Crystal  Space group  Functional  ΔE_f [eV/atom]
lithium mercury arsenide LiHgAs  F4̄3m  PBEsol  -0.35